We ran DFT-PBEsol on hexagonal Ni₂AsS [P-6m2] and found that its shear modulus μ is 35 GPa and its modulus of elasticity in tension is 97 GPa.
When Th3P4-type Ti3N4 [I-43d] (carriers: holes) is calculated with a model fitted to full electron-phonon transport (PBEsol, on bands fitted to HSE06's, with spin-orbit coupling), the peak thermoelectric power factor for hole doping is 13 μW/(cm K²).
We ran r2SCAN+rVV10 on GaAlSb2 [R3m] (temperature: 300) and found that its r2SCAN Boltzmann-transport lattice thermal conductivity κl along the best-conducting direction at 300 K is 41.19 W/mK, its average lattice thermal conductivity κL at 300 K without isotope scattering (Boltzmann transport equation, r2SCAN) is 41.02 W/mK, its four-phonon scattering fraction for heat-carrying modes at 300 K from the Boltzmann transport equation with r2SCAN is 19.0 %, its Λ50 at 300 K (phonon BTE, r2SCAN) is 830.2 nm, its a-axis lattice thermal conductivity at 300 K (r2SCAN, phonon BTE) is 41.19 W/mK and its κ_lat,b (300 K, BTE, r2SCAN) is 41.19 W/mK.
When orthorhombic CdSbAs [I2₁2₁2₁] (temperature: 600, bands: hse06, carriers: electrons, doping: 19) is calculated with perturbation theory (r2SCAN), the clamped-ion permittivity ε∞ used for AMSET transport calculations is 15.4.
When hexagonal Ga₃AlN₄ [P6₃mc] is calculated with Boltzmann equation in the hybrid HSE06, the proportion of lattice thermal conductivity due to interband phonon tunnelling at 300 K (Boltzmann transport, HSE06) is 0.28 %, the lattice thermal conductivity anisotropy ratio κ_max/κ_min at 300 K (BTE, HSE06) is 1.03, the HSE06-BTE phonon thermal conductivity at 300 K, minimised over all directions is 139.41 W/mK, the HSE06-BTE average phonon linewidth normalized by frequency at 300 K is 0.34 % and the κl,avg (HSE06, T = 300 K) is 140.9 W/mK.
When BaMg2Si2O7 [Pnma] is calculated with DFT-r2SCAN, the formation energy from the elements is -3.12 eV/atom.
When tetragonal SiP [P4₂/m] (temperature: 300, carriers: holes, doping: 19) is calculated with DFT-r2SCAN, the best-to-worst-axis S²σ ratio at 300 K from AMSET, at the hole concentration that maximises the best-axis S²σ is 3.9, the dimensionless figure of merit at 300 K, optimized over hole concentration, for an assumed phonon thermal conductivity is 0.36, the DP constant for holes is 1.0 eV, the clamped-ion permittivity ε∞ used for AMSET transport calculations is 9.3 and the static dielectric constant εs (AMSET input) is 10.7.
When Ni2B [Fm-3m] is calculated with DFT-r2SCAN, the shear modulus μ is 83 GPa and the modulus of elasticity in tension is 223 GPa.
When trigonal SiBCP [P3m1] is calculated with DFT-r2SCAN, the mean atomic volume is 11.0 Å³ per atom.
We ran r2SCAN+U, with HSE06's ε∞ on triclinic La₂NiTiO₆ [P-1] and found that its ε(0) is 53.5.
When orthorhombic Ba₂GaPSe₂ [Pnma] is calculated with DFT-r2SCAN, the crystallographic density Dx is 5.03 g cm⁻³, the energy relative to competing phases is 171 meV atom⁻¹ and the E_coh per atom is 4.16 eV/atom.
When triclinic Ge₈Se₇S [P-1] is calculated with r2SCAN+rVV10, the mean atomic volume is 23.4 Å³ per atom.
When tetragonal BaPt₂S₃ [P4₁2₁2] is calculated with DFT-HSE06, the calculated energy band gap is 2.07 eV.
We ran r2SCAN+rVV10 on the (001) surface plane of tetragonal InRh₃S₆ [I4₁/amd] and found that its specific surface energy is 0.74 J/m^2.
We ran DFT-HSE06 on tetragonal Mg₃MoN₄ [I-42m] and found that its calculated energy band gap is 3.72 eV.
When CsFeO4 [Pnma] is calculated with r2SCAN+U, the calculated Eg^dir is 0.33 eV.
When trigonal ZnGaPS [P3m1] is calculated with DFT-r2SCAN, the crystallographic density Dx is 4.12 g cm⁻³ and the E_coh per atom is 3.40 eV/atom.
We ran r2SCAN+rVV10 on the (001) surface of BaCu2O4 [I41/a] and found that its specific surface energy is 0.84 J/m^2.
When monoclinic Ga₄(O₂)F₁₀ [C2/m] is calculated with r2SCAN+rVV10, the calculated energy band gap is 3.01 eV.
When GaSbSeS2 [Cmc21] is calculated with rev-vdW-DF2, the net magnetic moment μ is 0.00 Bohr magnetons per atom.
We ran r2SCAN+U on triclinic Co₃Mn₇O₁₁ [P1] and found that its formation energy from the elements is -1.75 eV/atom.
When cubic Rh₂Si [Fm-3m] is calculated with DFT-r2SCAN, the formation energy from the elements is -0.74 eV/atom.
We ran r2SCAN+U on monoclinic K₃MoO₄ [P2₁/c] and found that its bulk modulus is 32 GPa.
When rhombohedral La₂CuFeO₆ [R-3] is calculated with HSE06 with independent particles, at long wavelengths, the HSE06 independent-particle birefringence in the long-wavelength limit is 0.072 and the long-wavelength refractive index (HSE06-IPA) is 2.59.